First-principles data

Compound & Symmetry & System & Method & Result \\
\hline
zinc-blende gallium antimonide & F$\bar{4}$3m & under biaxial strain of +1.2% in the (111) plane & r2SCAN+rVV10 & V/N 29.1 Å3/atom \\
AlGaNb2O8 & Cm & - & HSE06 hybrid DFT & calculated band-gap energy 5.04 eV \\
orthorhombic HfZrTi$_2$Ta$_4$Ge$_4$ & Amm2 & - & optB86b-vdW & DOS near E$_F$ (about ±0.4 eV) 0.573 states/eV per atom \\
monoclinic Cu$_2$CdGeS$_2$Se$_2$ & C2 & - & PET-OMAD-S (machine-learned potential) & V/N 20.9 Å3/atom \\
cubic francium cesium lead fluoride (FrCsPb$_2$F$_6$) & Fm$\bar{3}$m & under biaxial strain of -0.8% in the (111) plane & B3LYP & calculated lowest direct band-gap energy E$_{dir}$ 4.459 eV; energy difference ΔE with respect to the unstrained lattice 0.489 meV/atom; average in-plane stress (tensile positive) -0.408 GPa \\
orthorhombic Ru$_7$Al intermetallic & Fmm2 & - & DFT-LDA & DOS near E$_F$ (about ±0.2 eV) 0.905 states/eV per atom \\
orthorhombic V$_4$CrMo$_3$ intermetallic & Fmmm & - & HISS & V/N 13.6 Å3/atom \\
rhombohedral silver sodium tin chloride (AgNaSn$_2$Cl$_6$) & R3 & - & PET-MAD-S 1.6 (machine-learned potential) & V/N 29.4 Å3/atom \\
BiScSeTe2 & R-3m & - & HSE06 hybrid DFT & calculated band-gap energy 1.16 eV \\
tetragonal Mg$_6$NiPtPd$_4$ intermetallic & I4/mmm & - & optB86b-vdW & formation energy per atom -0.66 eV atom⁻¹ \\
cubic HfVW$_2$ intermetallic & F$\bar{4}$3m & constrained to the NbVW$_2$ lattice & HSEsol & DOS near E$_F$ (about ±0.2 eV) 0.921 states/eV per atom; mean Fermi velocity ⟨v$_F$⟩ 6.133 10⁵ m/s \\
orthorhombic cesium tin bromide & Pnma & - & AM05 & calculated lowest direct band-gap energy E$_{dir}$ 2.589 eV \\